DFT results

[r²SCAN+rVV10 with HSE06 band edges] cubic NdSe (100)/cubic ZnS (110) contact (remark: this method failed a lab check: a barrier's change between two metals on one substrate; 4f levels left out): φBn = 0.76 eV, φBp = 2.65 eV